Calculated properties

Within TPSS, O on the C site in CGeSi2 [#25] (1 of 8 replaced) is found to have a density of states within about 0.4 eV of the Fermi level of 0.088 states/eV per atom.
Au [Fm-3m] was studied in AM05 (remark: doubtful: the k-mesh, or the interpolation on it, may be too coarse), where its density of states within about 0.4 eV of the Fermi level equals 0.342 states/eV per atom.
Within DFT-PBE, a free-standing 2D crystal of HfS2SeSn2Te3 is found to have a density of states within about 0.4 eV of the Fermi level of 0.252 states/eV per atom.
Within DFT (LDA), a neutral P antisite on the Y site (site 3 of 3) in InP6Sc2Y3 [#156] (48-atom supercell) is found to have a density of states within about 0.4 eV of the Fermi level of 0.230 states/eV per atom.
Within SCAN, a neutral Ag-on-Li antisite (next to 4 Al and 4 Li) in Li2AgAl [F-43m] (32-atom cell) is found to have a density of states within about 0.4 eV of the Fermi level of 0.310 states/eV per atom.
Sb substituting for Sn in SnGe [F-43m] (1 in 16) was studied in DFT-PBEsol (remark: doubtful), where its density of states within about 0.4 eV of the Fermi level equals 0.138 states/eV per atom.
Within DFT (r2SCAN), C2NbZr [#166] is found to have a density of states within about 0.4 eV of the Fermi level of 0.297 states/eV per atom.
Within DFT-PBEsol, GeMoSi5W2 [#8] is found to have a density of states within about 0.4 eV of the Fermi level of 0.144 states/eV per atom.
Within DFT (r2SCAN), a neutral In-on-Sb antisite in InAlNSb [P3m1] (36-atom cell) is found to have a density of states within about 0.4 eV of the Fermi level of 0.175 states/eV per atom.
Au2GaLi4Pb [#160] was studied in RPBE+D3, where its density of states within about 0.4 eV of the Fermi level equals 0.287 states/eV per atom.
Within SCAN, C15 Fe2Hf is found to have a density of states within about 0.4 eV of the Fermi level of 0.526 states/eV per atom, a spin polarisation near the Fermi level of -8.57 % and a largest spin moment on one atom of 2.241 μB.
C substituting for B (site 2 of 2) in ScNbB4 [Pmmm] (1 in 16) was studied in DFT-PBEsol, where its density of states within about 0.4 eV of the Fermi level equals 0.168 states/eV per atom.
Na on the Hf site in ordered HfTa0.5Nb0.5N2 [#187] (1 of 8 replaced) was studied in SCAN, where its density of states within about 0.4 eV of the Fermi level equals 0.278 states/eV per atom.
Zr on the Ti site in GeSiTi [#43] (doped with 12.5% zirconium) was studied in r2SCAN+D3(BJ), where its density of states within about 0.4 eV of the Fermi level equals 0.327 states/eV per atom.
Al3CoFe [#8] was studied in DFT-PBE, where its density of states within about 0.4 eV of the Fermi level equals 0.553 states/eV per atom, its spin polarisation near the Fermi level equals -40.57 % and its largest spin moment on one atom equals 1.454 μB.
Within GFN1-xTB (tight binding), Ga on the Ti site in PtS4Ti [#164] (1 of 4 replaced) is found to have a density of states within about 0.4 eV of the Fermi level of 0.432 states/eV per atom.
Within DFT-PBE, Co2Pd [P-6m2] is found to have a density of states within about 0.4 eV of the Fermi level of 0.975 states/eV per atom, a spin polarisation near the Fermi level of -67.00 % and a largest spin moment on one atom of 1.911 μB.
C6Li [#191] (at a (0001) biaxial strain of -3%) was studied in DFT-PBEsol (remark: doubtful), where its density of states within about 0.4 eV of the Fermi level equals 0.166 states/eV per atom.
Li6CdTl5 [P3m1] was studied in DFT-PBEsol, where its density of states within about 0.4 eV of the Fermi level equals 0.334 states/eV per atom.
breithauptite (SbNi) [P63/mmc] was studied in r2SCAN+rVV10, where its density of states within about 0.4 eV of the Fermi level equals 0.476 states/eV per atom.
Within SCAN, a neutral Ti vacancy in TiPtSe4 [P-3m1] (24-atom cell) is found to have a density of states within about 0.4 eV of the Fermi level of 0.367 states/eV per atom.
A free-standing 2D crystal of ordered Sn0.5Si0.5Se2 was studied in DFT-PBE (remark: doubtful), where its density of states within about 0.4 eV of the Fermi level equals 0.130 states/eV per atom.
Within DFT (LDA), AlCZr2 MAX phase is found to have a density of states within about 0.4 eV of the Fermi level of 0.403 states/eV per atom.
A neutral missing Sn atom (site 4 of 4) in CSn [#160] (32-atom supercell) was studied in PBE+D3(BJ), where its density of states within about 0.4 eV of the Fermi level equals 0.221 states/eV per atom.